{"compound": "Zr₃In/AlN(101̄0) interface", "method": "r2SCAN meta-GGA", "interface energy [J m⁻²]": 1.27}
{"compound": "WIr/c-BN(001) interface", "method": "r2SCAN meta-GGA", "interface energy [J m⁻²]": 4.17}
{"compound": "TiAl2 on ZnO(000-1)", "method": "r2SCAN meta-GGA", "interface energy [J m⁻²]": -3.11}
{"compound": "ZrGe₂/AlGaN₂(0001̄) interface", "method": "r2SCAN meta-GGA", "interface energy [J m⁻²]": 1.10}
{"compound": "ErPt3 on GaN(000-1)", "method": "r2SCAN meta-GGA", "interface energy [J m⁻²]": 1.00}
{"compound": "Sn/6H-SiC(0001) interface", "method": "r2SCAN meta-GGA", "interface energy [J m⁻²]": 1.61}
{"compound": "LaSi/Si(110) interface, with Zn segregated at the interface", "method": "r2SCAN meta-GGA", "interface energy [J m⁻²]": 0.46}
{"compound": "LaS on GaN(000-1)", "method": "r2SCAN meta-GGA", "interface energy [J m⁻²]": 1.19}
{"compound": "ScGa₃/AlSb(001) interface", "method": "r2SCAN meta-GGA", "interface energy [J m⁻²]": 0.39}
{"compound": "TaPd₂/4H-SiC(0001) interface", "method": "r2SCAN meta-GGA", "interface energy [J m⁻²]": 1.60}
{"compound": "ZrNi₂Ga/3C-SiC(110) interface", "method": "r2SCAN meta-GGA", "interface energy [J m⁻²]": 1.72}
{"compound": "Hf₃Rh₅/BeTe(110) interface", "method": "r2SCAN meta-GGA", "interface energy [J m⁻²]": 0.60}
{"compound": "AuZn on AlN(10-10)", "method": "r2SCAN meta-GGA", "interface energy [J m⁻²]": 1.61}
{"compound": "HfN on 4H-SiC(0001)", "method": "r2SCAN meta-GGA", "interface energy [J m⁻²]": 0.67}
{"compound": "TiSi/Si(001) interface, with Se segregated at the interface", "method": "r2SCAN meta-GGA", "interface energy [J m⁻²]": 1.42}
{"compound": "α-FeSi2 on AlSb(110)", "method": "r2SCAN meta-GGA", "interface energy [J m⁻²]": 1.92}
{"compound": "ZrAs/ZnO(0001̄) interface", "method": "r2SCAN meta-GGA", "interface energy [J m⁻²]": -3.55}
{"compound": "Ta₂Si/diamond(001) interface", "method": "r2SCAN meta-GGA", "interface energy [J m⁻²]": 4.01}
{"compound": "Eu on diamond(001)", "method": "r2SCAN meta-GGA", "interface energy [J m⁻²]": 3.26}
{"compound": "NiGe/ZnO(0001̄) interface", "method": "r2SCAN meta-GGA", "interface energy [J m⁻²]": 1.49}
{"compound": "WB₂/H-terminated diamond(111) interface", "method": "r2SCAN meta-GGA", "interface energy [J m⁻²]": 0.51}
{"compound": "Nb₃Ga/H-terminated diamond(110) interface", "method": "r2SCAN meta-GGA", "interface energy [J m⁻²]": 0.87}
{"compound": "Pt₂Ge/H-terminated diamond(001) interface", "method": "r2SCAN meta-GGA", "interface energy [J m⁻²]": 1.25}
{"compound": "InBi/AlGaN₂(101̄0) interface", "method": "r2SCAN meta-GGA", "interface energy [J m⁻²]": 1.70}